First-principles data

1. BaAu (Cmcm): r2SCAN V_zz at the Ba nucleus 2.37 ×10²¹ V/m², asymmetry parameter η of the Ba EFG tensor 0.56, Ba quadrupolar coupling constant C_Q (absolute value) 13.5 MHz, frequency of the uppermost Ba NQR line 7.12 MHz
2. HfMg14Nb (Amm2, orthorhombic): r2SCAN V_zz at the Hf nucleus -9.92 ×10²¹ V/m², asymmetry parameter η of the Hf EFG tensor 0.49, Hf quadrupolar coupling constant C_Q (absolute value) 808 MHz, frequency of the uppermost Hf NQR line 169 MHz, V_zz at the Nb nucleus -1.20 ×10²¹ V/m², asymmetry parameter η of the Nb EFG tensor 0.56